Calculated properties

compound  theory  remark  result
ThO2 (110)/CdTe (110) interface  r²SCAN+rVV10  -  work of separation 0.413 J/m²; shortest distance across 2.15 Å; interface dipole -1.12 eV
Al (100)/SrSnO3 (010) interface  r²SCAN+rVV10  this method failed a lab check: work of separation  work of separation 2.38 J/m²
Ag (100)/Ca4Al6O13 (100) interface  r²SCAN+rVV10  this method failed a lab check: work of separation  work of separation 0.592 J/m²
GaAs (110)/tetragonal BaTiO3 (100) interface, fit 4  r²SCAN+rVV10  -  work of separation 0.613 J/m²; shortest distance across 1.97 Å; interface dipole 0.0525 eV
CsF (100)/Na3AgO2 (110) interface  r²SCAN+rVV10  -  work of separation 0.790 J/m²; shortest distance across 2.19 Å; interface dipole -1.06 eV
HfS2 (0001)/SbI3 (0001) interface  r²SCAN+rVV10  -  work of separation 0.209 J/m²; shortest distance across 3.64 Å; interface dipole 0.0238 eV
Au (111)/Al4C3 (0001) interface  r²SCAN+rVV10  this method failed a lab check: work of separation  work of separation 1.09 J/m²
RbNdSe2 (10-14)/rhombohedral Al2O3 (11-23) interface  r²SCAN+rVV10  -  work of separation 1.39 J/m²; shortest distance across 2.36 Å; interface dipole -0.382 eV
Fm-3m CdF2(110) on Pbam Ca2SnO4(101), fit 2  r²SCAN+rVV10  -  work of separation 1.47 J/m²; shortest distance across 2.17 Å; interface dipole 0.139 eV
Pt (110)/BaCl2 (001) interface  r²SCAN+rVV10  this method failed a lab check: work of separation  work of separation 0.954 J/m²
bcc W (110)/ScPO4 (110) interface  r²SCAN+rVV10  this method failed a lab check: work of separation  work of separation 1.28 J/m²
CaS (100)/cubic PbTiO3 (100) interface, fit 2  r²SCAN+rVV10  -  work of separation 0.662 J/m²; shortest distance across 2.43 Å; interface dipole -0.110 eV
P-6m2 TaN(11-20) on Pnma Pd3B(010)  r²SCAN+rVV10  -  work of separation 4.18 J/m²; shortest distance across 2.04 Å; contact potential 0.304 eV
Fm-3m MgS(100) on Fd-3m Si(100)  r²SCAN+rVV10  -  work of separation 0.523 J/m²; shortest distance across 2.32 Å; interface dipole -1.65 eV
R-3m CdCl2(0001) on Immm K2PtS2(011)  r²SCAN+rVV10  -  work of separation 0.267 J/m²; shortest distance across 3.17 Å; interface dipole 1.11 eV
P4/mmm Ba2Nb5O9(001) on I-4 Ni3P(110)  r²SCAN+rVV10  -  work of separation 1.56 J/m²; shortest distance across 2.03 Å; contact potential -1.61 eV